Relaxed structures from a DFT study of Sn on Si's site at the threading edge (a-type) dislocation in SiC (P63mc)

They can include metastable forms and reference structures, such as a clean host or a free molecule. Learned potentials proposed many of the starting structures, and made any amorphous part.

The defect in the perfect supercell (C240Si239Sn, charge -2), relaxed in r2SCAN:
480
Lattice="15.3883 -15.992 0 15.3883 15.992 0 0 0 10.0766" pbc="T T T"
Si 16.927 -13.303 0.049
Si 12.31 -10.658 -0.001
Si 3.097 -0.01 0.049
Si 30.759 -0.01 0.049
Si 7.697 2.668 -0.001
Si 26.158 2.667 -0.001
Si 6.157 5.334 -0.001
Si 9.234 5.332 -0.001
Si 15.389 5.332 -0.001
Si 18.466 5.331 -0.001
Si 24.621 5.331 -0.001
Si 16.928 7.996 -0.001
Si 15.388 10.66 0
Si 18.467 10.66 0
C 13.851 -13.326 1.889
C 16.928 -13.306 1.924
C 12.311 -10.66 1.887
C 15.386 -10.652 1.883
C 18.471 -10.652 1.883
C 7.697 -7.998 1.886
C 10.774 -7.995 1.886
C 13.849 -7.99 1.885
C 16.928 -7.99 1.885
C 20.008 -7.99 1.885
C 6.16 -5.335 1.886
C 9.236 -5.331 1.886
C 12.312 -5.328 1.886
C 15.389 -5.326 1.885
C 18.467 -5.326 1.885
C 21.544 -5.328 1.886
C 24.62 -5.331 1.886
C 4.624 -2.673 1.884
C 7.7 -2.667 1.885
C 10.776 -2.664 1.886
C 13.852 -2.663 1.886
C 16.928 -2.662 1.885
C 20.005 -2.663 1.886
C 23.081 -2.664 1.885
C 26.157 -2.667 1.885
C 3.097 -0.01 1.924
C 6.166 -0.001 1.884
C 9.24 0 1.886
C 12.314 0.002 1.886
C 15.39 0.002 1.886
C 18.466 0.002 1.886
C 21.542 0.002 1.886
C 24.617 0.001 1.886
C 27.691 -0.001 1.883
C 30.76 -0.01 1.924
C 4.618 2.666 1.889
C 7.697 2.665 1.887
C 10.774 2.666 1.887
C 13.851 2.667 1.886
C 16.928 2.667 1.886
C 20.005 2.667 1.886
C 23.083 2.666 1.887
C 26.16 2.665 1.887
C 6.157 5.332 1.887
C 9.234 5.331 1.887
C 12.312 5.331 1.887
C 15.389 5.331 1.887
C 18.467 5.331 1.887
C 21.545 5.331 1.887
C 24.623 5.33 1.887
C 7.695 7.997 1.886
C 10.772 7.994 1.886
C 13.85 7.995 1.887
C 16.928 7.996 1.887
C 20.007 7.995 1.887
C 12.308 10.657 1.886
C 15.388 10.66 1.888
C 18.468 10.66 1.888
C 13.845 13.319 1.884
C 16.929 13.326 1.889
Si 15.385 -14.214 2.531
Si 13.85 -11.547 2.517
Si 16.928 -11.525 2.519
Si 9.235 -8.886 2.517
Si 12.312 -8.883 2.517
Si 15.387 -8.877 2.515
Si 18.468 -8.877 2.515
Si 21.544 -8.883 2.517
Si 7.698 -6.222 2.516
Si 10.774 -6.219 2.516
Si 13.85 -6.215 2.515
Si 16.927 -6.214 2.515
Si 20.005 -6.214 2.515
Si 23.081 -6.219 2.515
Si 6.162 -3.56 2.515
Si 9.238 -3.556 2.516
Si 12.313 -3.552 2.516
Si 15.389 -3.551 2.516
Si 18.466 -3.551 2.516
Si 21.542 -3.552 2.516
Si 24.618 -3.556 2.516
Si 1.539 -0.893 2.53
Si 4.638 -0.901 2.52
Si 7.703 -0.89 2.515
Si 10.777 -0.888 2.515
Si 13.852 -0.887 2.516
Si 16.928 -0.886 2.515
Si 20.003 -0.887 2.516
Si 23.079 -0.888 2.515
Si 26.152 -0.89 2.514
Si 29.217 -0.901 2.52
Si 3.082 1.778 2.531
Si 6.158 1.775 2.517
Si 9.235 1.776 2.517
Si 12.313 1.777 2.517
Si 15.389 1.778 2.517
Si 18.466 1.778 2.517
Si 21.543 1.777 2.517
Si 24.62 1.776 2.517
Si 27.697 1.775 2.518
Si 4.616 4.445 2.517
Si 7.694 4.442 2.516
Si 10.772 4.442 2.516
Si 13.85 4.443 2.516
Si 16.927 4.443 2.516
Si 20.005 4.442 2.516
Si 23.083 4.442 2.516
Si 26.161 4.442 2.516
Si 9.232 7.106 2.517
Si 12.31 7.106 2.517
Si 15.389 7.107 2.517
Si 18.467 7.107 2.517
Si 21.545 7.106 2.517
Si 10.769 9.77 2.515
Si 13.848 9.771 2.517
Si 16.928 9.772 2.517
Si 20.007 9.771 2.517
Si 12.305 12.432 2.515
Si 15.387 12.436 2.518
Si 18.469 12.436 2.518
C 15.385 -14.217 4.424
C 13.849 -11.55 4.413
C 16.925 -11.518 4.397
C 9.233 -8.889 4.411
C 12.31 -8.885 4.412
C 15.384 -8.875 4.409
C 18.466 -8.875 4.409
C 21.541 -8.885 4.412
C 7.697 -6.226 4.411
C 10.773 -6.222 4.411
C 13.848 -6.216 4.41
C 16.925 -6.215 4.41
C 20.003 -6.216 4.41
C 23.078 -6.222 4.411
C 6.163 -3.566 4.41
C 9.237 -3.559 4.41
C 12.311 -3.554 4.41
C 15.387 -3.553 4.41
C 18.463 -3.553 4.41
C 21.539 -3.554 4.41
C 24.613 -3.559 4.41
C 1.537 -0.894 4.424
C 4.645 -0.909 4.398
C 7.705 -0.895 4.409
C 10.776 -0.891 4.41
C 13.85 -0.89 4.411
C 16.925 -0.889 4.411
C 20 -0.89 4.411
C 23.075 -0.891 4.41
C 26.146 -0.895 4.409
C 29.206 -0.909 4.398
C 3.077 1.774 4.424
C 6.155 1.772 4.413
C 9.233 1.774 4.412
C 12.31 1.775 4.412
C 15.387 1.776 4.411
C 18.464 1.776 4.411
C 21.541 1.775 4.412
C 24.617 1.774 4.412
C 27.695 1.772 4.414
C 4.613 4.442 4.413
C 7.692 4.439 4.412
C 10.77 4.439 4.412
C 13.848 4.44 4.412
C 16.925 4.44 4.412
C 20.003 4.44 4.412
C 23.081 4.439 4.412
C 26.159 4.439 4.412
C 9.229 7.103 4.411
C 12.308 7.104 4.412
C 15.386 7.105 4.412
C 18.465 7.104 4.412
C 21.543 7.104 4.412
C 10.765 9.766 4.411
C 13.846 9.768 4.412
C 16.925 9.769 4.412
C 20.005 9.768 4.412
C 12.299 12.427 4.41
C 15.384 12.434 4.414
C 18.467 12.434 4.414
Si 13.846 -13.328 5.041
Si 16.926 -13.289 5.009
Si 12.309 -10.662 5.036
Si 15.383 -10.647 5.035
Si 18.468 -10.647 5.035
Si 10.771 -7.998 5.036
Si 13.846 -7.99 5.035
Si 16.926 -7.99 5.034
Si 20.005 -7.991 5.035
Si 6.16 -5.34 5.036
Si 9.235 -5.335 5.035
Si 12.31 -5.33 5.035
Si 15.387 -5.328 5.035
Si 18.465 -5.328 5.035
Si 21.541 -5.33 5.035
Si 24.616 -5.335 5.035
Si 4.628 -2.68 5.036
Si 7.7 -2.672 5.034
Si 10.774 -2.668 5.035
Si 13.85 -2.665 5.035
Si 16.926 -2.665 5.035
Si 20.002 -2.665 5.035
Si 23.077 -2.668 5.035
Si 26.151 -2.672 5.034
Si 3.111 -0.023 5.009
Si 6.17 -0.008 5.036
Si 9.24 -0.003 5.035
Si 12.313 -0.001 5.036
Si 15.388 0 5.036
Si 18.463 0 5.036
Si 21.538 -0.001 5.036
Si 24.611 -0.003 5.035
Si 27.681 -0.007 5.036
Si 30.741 -0.023 5.009
Si 4.617 2.664 5.041
Si 7.695 2.662 5.037
Si 10.772 2.663 5.036
Si 13.849 2.663 5.036
Si 16.926 2.664 5.036
Si 20.003 2.663 5.036
Si 23.08 2.663 5.036
Si 26.157 2.662 5.037
Si 6.154 5.33 5.036
Si 9.231 5.327 5.036
Si 12.309 5.328 5.036
Si 15.387 5.328 5.036
Si 18.465 5.328 5.036
Si 21.542 5.328 5.036
Si 24.62 5.327 5.036
Si 7.692 7.993 5.036
Si 10.768 7.99 5.036
Si 13.847 7.992 5.036
Si 16.926 7.992 5.036
Si 20.005 7.992 5.036
Si 23.084 7.99 5.036
Si 12.304 10.652 5.036
Si 15.386 10.657 5.037
Si 18.466 10.657 5.037
Si 13.836 13.312 5.036
Si 16.926 13.32 5.041
C 13.85 -13.328 6.93
C 16.928 -13.134 6.862
C 12.309 -10.659 6.925
C 15.373 -10.623 6.924
C 18.483 -10.623 6.924
C 7.698 -8.002 6.924
C 10.773 -7.996 6.924
C 13.844 -7.982 6.923
C 16.928 -7.983 6.922
C 20.011 -7.982 6.923
C 6.166 -5.345 6.924
C 9.238 -5.334 6.924
C 12.311 -5.326 6.923
C 15.389 -5.325 6.923
C 18.467 -5.325 6.923
C 21.545 -5.326 6.923
C 24.618 -5.334 6.924
C 4.643 -2.7 6.925
C 7.706 -2.672 6.923
C 10.777 -2.665 6.923
C 13.852 -2.663 6.923
C 16.928 -2.663 6.923
C 20.004 -2.663 6.923
C 23.078 -2.665 6.923
C 26.15 -2.672 6.923
C 3.245 -0.098 6.862
C 30.61 -0.098 6.862
C 6.198 -0.007 6.925
C 9.25 -0.002 6.924
C 12.318 0 6.924
C 15.391 0.001 6.924
C 18.465 0.001 6.924
C 21.538 0 6.924
C 24.605 -0.002 6.924
C 27.658 -0.007 6.924
C 4.618 2.664 6.93
C 7.699 2.665 6.925
C 10.775 2.665 6.925
C 13.852 2.665 6.924
C 16.928 2.665 6.924
C 20.004 2.665 6.924
C 23.081 2.665 6.925
C 26.157 2.665 6.925
C 6.158 5.333 6.925
C 9.234 5.329 6.925
C 12.312 5.329 6.925
C 15.389 5.329 6.925
C 18.466 5.329 6.925
C 21.544 5.329 6.925
C 24.621 5.329 6.925
C 7.695 7.996 6.924
C 10.77 7.99 6.924
C 13.849 7.993 6.925
C 16.928 7.993 6.925
C 20.007 7.992 6.925
C 12.302 10.647 6.924
C 15.387 10.655 6.926
C 18.468 10.655 6.926
C 13.825 13.292 6.925
C 16.928 13.324 6.93
Si 12.308 -12.437 7.558
Si 15.374 -12.388 7.553
Si 18.481 -12.388 7.553
Si 10.77 -9.773 7.556
Si 13.839 -9.753 7.555
Si 16.928 -9.756 7.554
Si 20.016 -9.753 7.555
Si 9.235 -7.109 7.556
Si 12.308 -7.1 7.556
Si 15.387 -7.099 7.555
Si 18.468 -7.099 7.555
Si 21.548 -7.1 7.556
Si 4.629 -4.463 7.556
Si 7.7 -4.448 7.555
Si 10.774 -4.441 7.555
Si 13.85 -4.439 7.555
Si 16.928 -4.438 7.555
Si 20.005 -4.439 7.555
Si 23.082 -4.441 7.555
Si 26.155 -4.448 7.555
Si 3.115 -1.816 7.553
Si 6.171 -1.786 7.555
Si 9.241 -1.778 7.555
Si 12.315 -1.775 7.555
Si 15.39 -1.774 7.556
Si 18.466 -1.774 7.555
Si 21.541 -1.775 7.556
Si 24.614 -1.778 7.555
Si 27.685 -1.786 7.555
Sn 1.54 0.888 7.562
Si 4.668 0.875 7.553
Si 7.718 0.887 7.556
Si 10.782 0.888 7.556
Si 13.854 0.889 7.555
Si 16.928 0.889 7.555
Si 20.002 0.889 7.555
Si 23.074 0.888 7.555
Si 26.137 0.887 7.556
Si 29.188 0.875 7.553
Si 6.159 3.555 7.558
Si 9.236 3.554 7.556
Si 12.313 3.554 7.556
Si 15.39 3.554 7.556
Si 18.466 3.554 7.556
Si 21.543 3.554 7.556
Si 24.619 3.554 7.556
Si 7.697 6.219 7.556
Si 10.772 6.216 7.556
Si 13.85 6.217 7.556
Si 16.928 6.217 7.556
Si 20.005 6.217 7.556
Si 23.083 6.216 7.556
Si 9.233 8.883 7.556
Si 12.307 8.876 7.556
Si 15.389 8.88 7.557
Si 18.467 8.88 7.557
Si 21.549 8.876 7.556
Si 13.838 11.529 7.556
Si 16.928 11.544 7.558
Si 15.353 14.177 7.553
C 13.846 -9.765 9.45
C 16.928 -9.765 9.449
C 20.009 -9.765 9.45
C 9.234 -7.106 9.45
C 12.309 -7.102 9.449
C 15.388 -7.102 9.449
C 18.468 -7.102 9.449
C 21.546 -7.102 9.449
C 7.696 -4.442 9.45
C 10.773 -4.439 9.449
C 13.85 -4.437 9.449
C 16.928 -4.437 9.449
C 20.006 -4.437 9.449
C 23.083 -4.439 9.449
C 26.159 -4.442 9.45
C 6.161 -1.778 9.449
C 9.237 -1.775 9.449
C 12.313 -1.774 9.449
C 15.389 -1.773 9.449
C 18.466 -1.773 9.449
C 21.543 -1.774 9.449
C 24.619 -1.775 9.449
C 27.695 -1.778 9.449
C 7.701 0.891 9.45
C 10.776 0.892 9.45
C 13.852 0.892 9.45
C 16.928 0.892 9.45
C 20.003 0.892 9.45
C 23.079 0.891 9.45
C 26.154 0.891 9.45
C 9.234 8.886 9.45
C 12.31 -12.436 9.452
C 15.391 -12.433 9.452
C 18.465 -12.433 9.452
C 10.771 -9.77 9.45
C 4.62 -4.447 9.45
C 3.082 -1.776 9.452
C 4.619 0.887 9.452
C 29.236 0.887 9.452
C 6.158 3.556 9.452
C 9.235 3.556 9.45
C 12.313 3.556 9.45
C 15.389 3.556 9.45
C 18.466 3.556 9.45
C 21.543 3.556 9.45
C 24.62 3.556 9.45
C 7.696 6.222 9.45
C 10.773 6.22 9.45
C 13.85 6.22 9.45
C 16.928 6.22 9.451
C 20.005 6.22 9.45
C 23.083 6.22 9.45
C 12.31 8.883 9.45
C 15.389 8.884 9.451
C 18.467 8.884 9.451
C 21.546 8.882 9.45
C 13.847 11.545 9.45
C 16.928 11.549 9.452
C 15.385 14.216 9.452
C 1.539 0.89 9.656
Si 13.85 -13.325 10.075
Si 15.387 -10.652 10.074
Si 18.468 -10.653 10.074
Si 7.696 -7.996 10.075
Si 10.772 -7.993 10.075
Si 13.848 -7.989 10.075
Si 16.928 -7.988 10.074
Si 20.007 -7.989 10.075
Si 6.159 -5.334 10.075
Si 9.235 -5.33 10.075
Si 12.311 -5.327 10.075
Si 15.389 -5.326 10.074
Si 18.467 -5.326 10.074
Si 21.544 -5.327 10.075
Si 24.62 -5.33 10.075
Si 4.622 -2.669 10.074
Si 7.699 -2.666 10.074
Si 10.775 -2.662 10.074
Si 13.851 -2.661 10.074
Si 16.928 -2.661 10.074
Si 20.005 -2.661 10.074
Si 23.081 -2.662 10.074
Si 26.157 -2.666 10.074
Si 6.163 -0.001 10.074
Si 9.239 0.001 10.075
Si 12.314 0.002 10.075
Si 15.39 0.003 10.075
Si 18.466 0.003 10.075
Si 21.541 0.002 10.075
Si 24.617 0.001 10.075
Si 27.692 -0.001 10.074
Si 4.618 2.667 10.075
Si 10.774 2.668 10.075
Si 13.851 2.668 10.075
Si 16.928 2.668 10.075
Si 20.005 2.668 10.075
Si 23.081 2.668 10.075
Si 12.312 5.331 10.075
Si 21.544 5.331 10.075
Si 7.695 7.999 10.075
Si 10.772 7.996 10.075
Si 13.85 7.996 10.075
Si 20.006 7.996 10.075
Si 12.308 10.658 10.075
Si 13.845 13.323 10.074
Si 16.928 13.327 10.075

The defect in the perfect supercell (C240Si239Sn, charge +2), relaxed in r2SCAN:
480
Lattice="15.3883 -15.992 0 15.3883 15.992 0 0 0 10.0766" pbc="T T T"
Si 12.299 -10.638 0
Si 18.477 -10.639 0
Sn 0 0.001 0.005
Si 6.18 0.002 -0.001
Si 24.597 0.002 -0.001
Si 4.63 2.675 -0.001
Si 26.147 2.675 -0.001
Si 15.388 5.33 -0.001
Si 18.466 5.33 -0.001
Si 21.543 5.331 -0.001
Si 10.768 7.991 -0.001
Si 13.848 7.991 -0.001
Si 16.929 7.991 -0.001
Si 20.009 7.991 -0.001
Si 12.299 10.643 0
Si 15.388 10.649 0
Si 18.478 10.643 0
C 13.849 -13.325 1.889
C 16.928 -13.325 1.889
C 12.307 -10.654 1.886
C 15.388 -10.657 1.884
C 18.469 -10.655 1.886
C 7.694 -7.996 1.886
C 10.771 -7.992 1.886
C 13.849 -7.993 1.886
C 16.927 -7.993 1.886
C 20.006 -7.993 1.886
C 6.157 -5.332 1.886
C 9.234 -5.33 1.886
C 12.311 -5.329 1.886
C 15.388 -5.329 1.886
C 18.465 -5.329 1.886
C 21.543 -5.33 1.886
C 24.619 -5.332 1.886
C 4.62 -2.667 1.884
C 7.697 -2.666 1.886
C 10.774 -2.665 1.886
C 13.85 -2.665 1.886
C 16.926 -2.665 1.886
C 20.003 -2.665 1.886
C 23.079 -2.666 1.886
C 26.156 -2.667 1.884
C 3.08 -0.001 1.889
C 6.163 -0.001 1.887
C 9.237 -0.001 1.886
C 12.313 0 1.886
C 15.388 0 1.886
C 18.464 0 1.886
C 21.539 0 1.886
C 24.613 -0.001 1.887
C 27.696 -0.001 1.889
C 4.62 2.667 1.887
C 7.697 2.665 1.886
C 10.773 2.665 1.886
C 13.85 2.665 1.886
C 16.927 2.665 1.886
C 20.003 2.665 1.886
C 23.079 2.665 1.886
C 26.157 2.667 1.887
C 6.157 5.332 1.886
C 9.233 5.329 1.886
C 12.311 5.329 1.886
C 15.388 5.329 1.887
C 18.466 5.329 1.887
C 21.543 5.33 1.887
C 24.62 5.332 1.886
C 7.694 7.996 1.886
C 10.77 7.993 1.887
C 13.849 7.993 1.887
C 16.928 7.993 1.887
C 20.007 7.993 1.887
C 12.306 10.655 1.887
C 15.388 10.657 1.887
C 18.47 10.655 1.887
C 13.848 13.325 1.889
C 16.928 13.325 1.889
C 0 0 2.092
Si 13.847 -11.541 2.517
Si 16.929 -11.541 2.517
Si 9.233 -8.881 2.519
Si 12.309 -8.877 2.519
Si 15.388 -8.878 2.518
Si 18.467 -8.878 2.519
Si 21.543 -8.882 2.518
Si 7.696 -6.218 2.518
Si 10.772 -6.215 2.519
Si 13.85 -6.215 2.518
Si 16.927 -6.215 2.518
Si 20.004 -6.215 2.519
Si 23.08 -6.218 2.518
Si 6.159 -3.554 2.518
Si 9.235 -3.552 2.518
Si 12.312 -3.551 2.518
Si 15.388 -3.551 2.518
Si 18.465 -3.551 2.518
Si 21.541 -3.552 2.518
Si 24.617 -3.554 2.518
Si 4.624 -0.888 2.517
Si 7.7 -0.888 2.519
Si 10.775 -0.887 2.519
Si 13.85 -0.887 2.519
Si 16.926 -0.887 2.519
Si 20.001 -0.887 2.519
Si 23.076 -0.888 2.519
Si 26.152 -0.889 2.517
Si 3.081 1.78 2.521
Si 6.159 1.778 2.519
Si 9.235 1.778 2.519
Si 12.312 1.778 2.519
Si 15.388 1.778 2.519
Si 18.465 1.778 2.519
Si 21.541 1.778 2.519
Si 24.617 1.778 2.519
Si 27.695 1.78 2.52
Si 4.618 4.446 2.518
Si 7.695 4.443 2.518
Si 10.772 4.442 2.519
Si 13.849 4.442 2.519
Si 16.927 4.443 2.519
Si 20.004 4.443 2.519
Si 23.081 4.444 2.519
Si 26.158 4.447 2.519
Si 9.231 7.107 2.519
Si 12.309 7.107 2.519
Si 15.388 7.107 2.519
Si 18.467 7.107 2.519
Si 21.545 7.108 2.519
Si 10.768 9.771 2.519
Si 13.848 9.771 2.519
Si 16.928 9.771 2.519
Si 20.009 9.771 2.519
Si 12.305 12.434 2.517
Si 15.388 12.436 2.521
Si 18.471 12.434 2.517
Si 15.388 -14.193 2.566
Si 1.557 -0.897 2.567
Si 29.219 -0.897 2.567
C 15.388 -14.197 4.447
C 13.847 -11.541 4.408
C 16.929 -11.541 4.408
C 9.234 -8.884 4.412
C 12.31 -8.879 4.412
C 15.388 -8.88 4.411
C 18.467 -8.88 4.412
C 21.543 -8.884 4.412
C 7.697 -6.22 4.412
C 10.773 -6.217 4.412
C 13.85 -6.217 4.411
C 16.927 -6.217 4.411
C 20.004 -6.217 4.412
C 23.08 -6.22 4.412
C 6.16 -3.556 4.411
C 9.236 -3.554 4.411
C 12.312 -3.553 4.412
C 15.388 -3.553 4.412
C 18.465 -3.553 4.412
C 21.541 -3.554 4.412
C 24.616 -3.556 4.411
C 1.555 -0.898 4.448
C 4.626 -0.892 4.408
C 7.7 -0.89 4.412
C 10.775 -0.889 4.412
C 13.851 -0.889 4.412
C 16.926 -0.889 4.412
C 20.002 -0.889 4.412
C 23.076 -0.89 4.412
C 26.15 -0.892 4.408
C 29.222 -0.898 4.448
C 3.079 1.777 4.414
C 6.158 1.776 4.412
C 9.235 1.776 4.412
C 12.312 1.776 4.412
C 15.388 1.776 4.412
C 18.465 1.776 4.412
C 21.542 1.776 4.412
C 24.619 1.776 4.412
C 27.698 1.777 4.414
C 4.617 4.443 4.412
C 7.694 4.441 4.412
C 10.772 4.441 4.412
C 13.849 4.441 4.412
C 16.927 4.441 4.412
C 20.005 4.441 4.412
C 23.082 4.442 4.412
C 26.159 4.444 4.412
C 9.231 7.105 4.412
C 12.31 7.105 4.412
C 15.388 7.105 4.412
C 18.467 7.105 4.412
C 21.545 7.105 4.412
C 10.767 9.768 4.412
C 13.848 9.77 4.412
C 16.928 9.77 4.412
C 20.009 9.768 4.412
C 12.303 12.431 4.408
C 15.388 12.436 4.414
C 18.473 12.431 4.409
Si 13.844 -13.314 5.041
Si 16.933 -13.314 5.041
Si 12.308 -10.657 5.036
Si 15.388 -10.657 5.035
Si 18.468 -10.657 5.036
Si 7.695 -7.998 5.037
Si 10.771 -7.994 5.037
Si 13.849 -7.994 5.037
Si 16.927 -7.994 5.037
Si 20.006 -7.995 5.037
Si 6.158 -5.334 5.037
Si 9.234 -5.332 5.037
Si 12.311 -5.331 5.037
Si 15.388 -5.33 5.037
Si 18.465 -5.331 5.037
Si 21.542 -5.332 5.037
Si 24.618 -5.334 5.037
Si 4.622 -2.67 5.035
Si 7.698 -2.668 5.037
Si 10.774 -2.667 5.037
Si 13.85 -2.666 5.037
Si 16.926 -2.666 5.037
Si 20.003 -2.667 5.037
Si 23.079 -2.668 5.037
Si 26.154 -2.67 5.035
Si 3.093 -0.005 5.041
Si 6.162 -0.003 5.036
Si 9.237 -0.002 5.037
Si 12.312 -0.002 5.037
Si 15.388 -0.002 5.037
Si 18.464 -0.002 5.037
Si 21.539 -0.002 5.037
Si 24.614 -0.003 5.036
Si 27.683 -0.005 5.041
Si 4.619 2.664 5.038
Si 7.696 2.663 5.037
Si 10.773 2.663 5.037
Si 13.85 2.663 5.037
Si 16.927 2.663 5.037
Si 20.003 2.663 5.037
Si 23.08 2.663 5.037
Si 26.157 2.665 5.038
Si 6.156 5.33 5.037
Si 9.233 5.328 5.037
Si 12.311 5.327 5.037
Si 15.388 5.327 5.037
Si 18.466 5.327 5.037
Si 21.543 5.328 5.037
Si 24.62 5.33 5.037
Si 7.693 7.994 5.037
Si 10.77 7.991 5.037
Si 13.849 7.992 5.037
Si 16.928 7.992 5.037
Si 20.007 7.991 5.037
Si 12.306 10.654 5.036
Si 15.388 10.656 5.038
Si 18.47 10.654 5.036
Si 13.839 13.312 5.041
Si 16.937 13.312 5.041
Si 0 -0.002 5.055
C 13.841 -13.308 6.917
C 16.935 -13.308 6.918
C 12.307 -10.652 6.923
C 15.388 -10.656 6.924
C 18.469 -10.653 6.923
C 7.694 -7.995 6.924
C 10.771 -7.991 6.924
C 13.849 -7.992 6.924
C 16.927 -7.992 6.924
C 20.006 -7.991 6.924
C 6.158 -5.332 6.924
C 9.234 -5.329 6.924
C 12.311 -5.329 6.924
C 15.388 -5.328 6.924
C 18.465 -5.329 6.924
C 21.542 -5.329 6.924
C 24.618 -5.332 6.924
C 4.621 -2.668 6.924
C 7.698 -2.666 6.924
C 10.774 -2.665 6.924
C 13.85 -2.665 6.924
C 16.926 -2.664 6.924
C 20.002 -2.665 6.924
C 23.079 -2.666 6.924
C 26.155 -2.668 6.924
C 3.098 -0.002 6.918
C 6.165 -0.001 6.923
C 9.238 0 6.924
C 12.313 0 6.924
C 15.388 0 6.924
C 18.463 0 6.924
C 21.538 0 6.924
C 24.611 0 6.923
C 27.678 -0.002 6.917
C 4.621 2.668 6.927
C 7.697 2.665 6.925
C 10.774 2.665 6.925
C 13.85 2.665 6.925
C 16.926 2.665 6.925
C 20.003 2.665 6.925
C 23.079 2.666 6.925
C 26.155 2.668 6.927
C 6.157 5.333 6.925
C 9.233 5.33 6.924
C 12.31 5.329 6.925
C 15.388 5.329 6.925
C 18.466 5.329 6.925
C 21.543 5.33 6.924
C 24.619 5.333 6.925
C 7.694 7.996 6.924
C 10.769 7.992 6.924
C 13.848 7.993 6.925
C 16.928 7.993 6.925
C 20.007 7.992 6.924
C 12.305 10.654 6.923
C 15.388 10.656 6.927
C 18.471 10.654 6.923
C 13.837 13.31 6.917
C 16.939 13.31 6.917
C 0 0.001 6.958
Si 1.575 0.907 7.532
Si 29.201 0.907 7.532
Si 15.388 14.171 7.532
Si 12.301 -12.428 7.559
Si 15.388 -12.435 7.553
Si 18.475 -12.428 7.559
Si 10.767 -9.768 7.556
Si 13.848 -9.77 7.556
Si 16.928 -9.77 7.556
Si 20.009 -9.768 7.556
Si 9.232 -7.106 7.557
Si 12.31 -7.106 7.556
Si 15.388 -7.106 7.556
Si 18.466 -7.106 7.556
Si 21.544 -7.107 7.557
Si 4.619 -4.447 7.556
Si 7.696 -4.444 7.556
Si 10.772 -4.442 7.556
Si 13.85 -4.442 7.557
Si 16.927 -4.442 7.557
Si 20.004 -4.442 7.557
Si 23.081 -4.444 7.556
Si 26.157 -4.447 7.556
Si 3.082 -1.781 7.553
Si 6.16 -1.779 7.556
Si 9.236 -1.778 7.556
Si 12.312 -1.778 7.557
Si 15.388 -1.778 7.557
Si 18.464 -1.778 7.557
Si 21.54 -1.778 7.556
Si 24.616 -1.779 7.556
Si 27.695 -1.781 7.553
Si 4.632 0.888 7.559
Si 7.702 0.887 7.556
Si 10.776 0.887 7.557
Si 13.851 0.887 7.557
Si 16.926 0.887 7.557
Si 20.001 0.887 7.557
Si 23.074 0.887 7.556
Si 26.144 0.889 7.559
Si 6.161 3.555 7.557
Si 9.236 3.552 7.557
Si 12.312 3.551 7.557
Si 15.388 3.551 7.557
Si 18.464 3.551 7.557
Si 21.541 3.552 7.557
Si 24.616 3.555 7.557
Si 7.696 6.218 7.557
Si 10.771 6.215 7.557
Si 13.849 6.215 7.557
Si 16.927 6.215 7.557
Si 20.005 6.215 7.557
Si 23.08 6.219 7.557
Si 9.232 8.882 7.556
Si 12.308 8.876 7.556
Si 15.388 8.877 7.557
Si 18.469 8.876 7.556
Si 21.544 8.882 7.557
Si 13.843 11.534 7.559
Si 16.933 11.534 7.559
C 15.388 -12.436 9.449
C 10.763 -9.759 9.449
C 13.847 -9.766 9.45
C 16.929 -9.767 9.45
C 20.014 -9.759 9.449
C 9.231 -7.103 9.45
C 12.31 -7.104 9.45
C 15.388 -7.103 9.45
C 18.467 -7.104 9.45
C 21.546 -7.103 9.45
C 4.619 -4.445 9.449
C 7.696 -4.441 9.45
C 10.773 -4.441 9.45
C 13.85 -4.44 9.45
C 16.927 -4.44 9.45
C 20.004 -4.44 9.45
C 23.081 -4.441 9.45
C 26.157 -4.445 9.45
C 3.078 -1.776 9.449
C 6.161 -1.777 9.45
C 9.236 -1.776 9.45
C 12.312 -1.776 9.45
C 15.388 -1.776 9.45
C 18.464 -1.776 9.45
C 21.54 -1.776 9.45
C 24.615 -1.777 9.45
C 27.698 -1.776 9.449
C 7.711 0.89 9.449
C 10.778 0.889 9.45
C 13.851 0.889 9.45
C 16.925 0.889 9.45
C 19.998 0.889 9.45
C 23.065 0.89 9.45
C 1.707 0.986 9.389
C 29.069 0.986 9.389
C 9.237 3.554 9.45
C 12.312 3.553 9.45
C 7.698 6.222 9.45
C 10.771 6.215 9.45
C 20.005 6.215 9.45
C 9.233 8.884 9.45
C 12.305 8.871 9.45
C 18.472 8.871 9.45
C 21.544 8.884 9.45
C 15.388 14.021 9.389
C 12.286 -12.404 9.452
C 18.49 -12.404 9.452
C 4.659 0.893 9.452
C 26.117 0.893 9.452
C 6.165 3.56 9.45
C 15.388 3.553 9.45
C 18.464 3.553 9.45
C 21.539 3.554 9.45
C 24.611 3.56 9.45
C 13.849 6.215 9.45
C 16.927 6.215 9.45
C 23.079 6.222 9.45
C 15.388 8.874 9.45
C 13.832 11.512 9.452
C 16.944 11.512 9.452
Si 13.818 -13.284 10.072
Si 16.959 -13.284 10.072
Si 15.388 -10.653 10.073
Si 7.694 -7.992 10.075
Si 10.768 -7.986 10.075
Si 13.849 -7.989 10.075
Si 16.927 -7.989 10.075
Si 20.008 -7.986 10.075
Si 23.082 -7.993 10.075
Si 6.159 -5.33 10.075
Si 9.234 -5.326 10.075
Si 12.311 -5.326 10.075
Si 15.388 -5.326 10.075
Si 18.465 -5.326 10.075
Si 21.543 -5.326 10.075
Si 24.618 -5.33 10.075
Si 4.621 -2.666 10.073
Si 7.698 -2.664 10.075
Si 10.774 -2.663 10.075
Si 13.85 -2.662 10.075
Si 16.926 -2.662 10.075
Si 20.002 -2.663 10.075
Si 23.078 -2.664 10.075
Si 26.155 -2.665 10.074
Si 3.129 0.01 10.072
Si 9.243 0.002 10.075
Si 12.314 0.002 10.075
Si 15.388 0.002 10.075
Si 18.462 0.002 10.075
Si 21.534 0.002 10.075
Si 27.647 0.011 10.072
Si 7.701 2.668 10.075
Si 10.775 2.666 10.075
Si 13.85 2.666 10.075
Si 16.926 2.666 10.075
Si 20.002 2.667 10.075
Si 23.075 2.668 10.075
Si 6.16 5.337 10.075
Si 9.234 5.331 10.075
Si 12.311 5.33 10.075
Si 24.617 5.338 10.075
Si 13.83 13.281 10.073
Si 16.947 13.281 10.073
